Simulation summary

Within rev-vdW-DF2//r2SCAN+rVV10, the reaction NH3 → NH2* + H* (dissociative adsorption) on unpassivated InP(110) surface (1.47 nm² cell) (remark: not checked against measurements) is found to have an adsorption energy before reaction (negative if bound) of -1.11 eV, a reaction energy (from the separated reactants to the product) of 0.52 eV and a reaction energy (from the separated reactants to the product, at the best site found) of -0.07 eV.
the second intermediate in the aqueous cleavage of the Si-N bond of SiCl(OH)2-NHSiH3 (a cluster model of nitride with leftover Cl) by HF with H3PO4 (3 further explicit waters, etchant at 1 mol/L, its parts already together, associative path; at this point: adduct) was studied in B3LYP-D4/C-PCM, where its Si-N distance (bond to the leaving group) equals 1.842 Å.
Within ωB97X-D3(BJ), gaseous SbH(iPr)2⁻ (doublet, anion of: hydridodiisopropylantimony) (remark: the ion is at best metastable) is found to have a Hirshfeld charge on the Sb atom of -0.12 e, a Hirshfeld charge on the lone H on the central Sb of -0.11 e, a Hirshfeld charge on each isopropyl ligand of -0.38 e, a Hirshfeld spin population on the Sb atom of 0.51, a Hirshfeld spin population on the lone H on the central Sb of 0.03 and a Hirshfeld spin population on each isopropyl ligand of 0.23.
Within r2SCAN ΔSCF on HSE06 geometries, a Si atom (bonded to 3 O at 1.62 to 1.63 Å and 1 Si at 2.55 Å; 1.3 Å from the defect's centre; 5.3 Å into the amorphous SiO2 from the other interface) at an O vacancy (charge 0; 5.5 Å into the amorphous SiO2 from the interface) in a stack of SiO2/Si(110) interface (remark: atoms' shifts narrowly missed their lab check; one small model of the interface; the frozen core made Si's shifts 12% too large in test molecules; includes this model's interface dipole) is found to have a core-level Si 2p binding-energy shift (relative to the mean line inside the Si without the defect) of 3.57 eV.
Within r2SCAN ΔSCF on r2SCAN+rVV10 geometries, a surface Y atom (bonded to 5 O, and to O of the adsorbate; 0.8 Å below the adsorbate-free surface's top heavy atom) beside reacted acetylacetone (enol) (split into C5H7O2 (on Y) and H (on O)) on C-type (bixbyite) Y2O3(111) without adsorbates (coverage 0.52 per nm²) (remark: its lab check passed, but had no case like this; its calibration, in a metal, may not carry over; other products may be lower; less sure for a transition metal in a compound) is found to have a core-level Y 3d5/2 binding energy (from the vacuum level of the adsorbate-free surface, calibrated to one measured line) of 161.11 eV.
An O atom (neighbours Zn at 1.92 Å (which has 5 O), Zn at 1.93 Å (4 O), Zn at 1.95 Å (4 O), Zn at 2.06 Å (5 O)) in amorphous In-Zn oxide (In:Zn = 1:5) (defect-free, quenched sample 1, 1 eV broadening, energy scale calibrated to ZnO's measured peak) was studied in r2SCAN with half a core hole (remark: not checked against measurements; a learned potential made the glass), where its peak cross-section of the O K-edge absorption (1st of 3 peaks) equals 1.24 Mb, its peak cross-section of the O K-edge absorption (2nd of 3 peaks) equals 0.94 Mb and its peak cross-section of the O K-edge absorption (3rd of 3 peaks) equals 0.61 Mb.
Within r2SCAN+rVV10, Al,Ti-codoped polar orthorhombic (Pca2_1) Hf0.5Zr0.5O2 with Al on 6.25% and Ti on 3.12% of the cation sites and compensating vacancies on 1.56% of the O sites (stress-free, one quasi-random Zr15Hf14Al2TiO63 cell, single domain, axis 1 the long one and 3 along the polarization as counted from fluorite) is found to have a clamped-ion piezoelectric constant e33 of 0.56 C/m², an internal-strain part of the piezoelectric constant e33 of -2.23 C/m² and a clamped-ion elastic constant C33 of 448 GPa.
A Rh(Hf) center in HfZrO4 (space group Pc, monoclinic) (net spin 1 μB at charge 0 and 0 μB at charge -1) was studied in HISS (remark: such values missed their lab check), where its relaxation energy (charge 0, from the geometry of charge -1) equals 0.96 eV, its Huang Rhys factor (charge 0, from the geometry of charge -1) equals 18, its effective phonon energy (charge 0, along the 0/-1 configuration coordinate) equals 45 meV, its relaxation energy (charge -1, from the geometry of charge 0) equals 0.99 eV, its Huang Rhys factor (charge -1, from the geometry of charge 0) equals 20 and its effective phonon energy (charge -1, along the 0/-1 configuration coordinate) equals 42 meV.
Within LDA + Kubo-Greenwood on PBEsol geometries, randomly placed Zn atoms on Al sites in cubic Al3Sc (space group Pm-3m, cubic) (2.9 per 100 lattice sites, or 4% of the Al sites, atoms at rest, averaged over directions) (remark: the extrapolation to zero broadening is over 20% unsure) is found to have a residual resistivity of 2.8 μΩ cm and a residual resistivity per defect concentration of 0.97 μΩ cm per % of sites.
a (111)-oriented BaTiO3/BaSnO3 perovskite superlattice (2 and 2 cation planes in turn, stress-free, space group R-3m, pseudocubic axes a ≤ b ≤ c) was studied in PBEsol on r2SCAN+rVV10 geometries (remark: this method missed its lab check; its symmetry isn't settled), where its optical permittivity along a equals 5.49, its optical permittivity along b equals 5.49 and its optical permittivity along c equals 5.49.
Within LAK with a full core hole on r2SCAN geometries, an O atom (neighbours Ga at 1.85 Å (which has 4 O), Ga at 1.91 Å (5 O), In at 2.27 Å (6 O)) in non-crystalline In–Ga–Zn oxide with [In]:[Ga]:[Zn] = 2:2:1 (defect-free, quenched sample 5, 1 eV broadening, energy scale calibrated to ZnO's measured peak) (remark: not checked against measurements; a learned potential made the glass) is found to have a peak cross-section of the O K-edge absorption (1st of 4 peaks) of 1.37 Mb, a peak cross-section of the O K-edge absorption (2nd of 4 peaks) of 0.86 Mb, a peak cross-section of the O K-edge absorption (3rd of 4 peaks) of 0.53 Mb and a peak cross-section of the O K-edge absorption (4th of 4 peaks) of 0.36 Mb.
interstitial oxygen in amorphous indium gallium zinc oxide (In:Ga:Zn = 2:3:1) (at a site where it rests at charge 0 as a peroxide ion, with O bonded to Ga at 1.90 Å, In at 2.16 Å, and O bonded to Ga at 1.94 Å, Zn at 2.18 Å, Fermi level at the conduction band minimum, against ½O2) was studied in HISS (remark: a learned potential made the glass; not checked against measurements, and a related check on crystals missed; one site in one model; includes a lasting rearrangement of the glass), where its formation energy (charge -2) equals -2.68 eV.
W at the coincidence interface of Rh(111) with TiN(001) (one solute atom per 1.00 nm², matched at 16:11 surface cells, rotated by 4.3°, TiN strained by 2.4% and -0.8%) was studied in r²SCAN (remark: this method missed its lab check; an idealized interface, with no sites tried inside the TiN; the host has moments that may be an artifact), where its Rice-Wang change in the work of separation per solute atom (negative if embrittling) (solute on the Rh fracture surface) equals -0.20 eV and its change in the work of separation per area (solute on the Rh fracture surface) equals -0.03 J/m².
Within G0W0@ωB97X-D3(BJ)//ωB97X-D3(BJ), gaseous SiF3(OPh) (name: trifluoro(phenoxy)silane) is found to have a binding energy of occupied level 13 (counted from the highest, with levels of like energy grouped) of 16.7 eV, a binding energy of occupied level 14 (counted from the highest, with levels of like energy grouped) of 16.8 eV, a binding energy of occupied level 15 (counted from the highest, with levels of like energy grouped) of 17.0 eV, a binding energy of occupied level 16 (counted from the highest, with levels of like energy grouped) of 17.4 eV, a binding energy of occupied level 17 (counted from the highest, with levels of like energy grouped) of 18.5 eV and a binding energy of occupied level 18 (counted from the highest, with levels of like energy grouped) of 18.7 eV.
Within GGA-PBEsol, the band of the bend of NH bonded to two Si (one mode per cell) at the reacting site before the step N-HfCl3* + N2H4 → N-HfCl2(NHNH2)* + HCl (earlier: HfCl4 binds at N-H and loses Cl as HCl) on (0001) surface of β-Si3N4 bearing 6.0 NH2 and 6.0 NH per square nanometer (1.5 nm² cell) (remark: not checked against measurements) is found to have an infrared intensity (per cell, field normal to the surface) of 5.4 km/mol.
Within r2SCAN with HSE06 band edges, Re on Cd's site in zinc-blende CdS (space group F-43m) (with the pure elements as reservoirs) (remark: not checked against measurements) is found to have a formation energy with Fermi level in mid gap of 3.19 eV and a most stable charge with Fermi level in mid gap of 1 e.